Computed values

r²SCAN predicts that rhombohedral CdSiN$_{2}$ (R$\bar{3}$m) has a volume of 16 Å³/atom.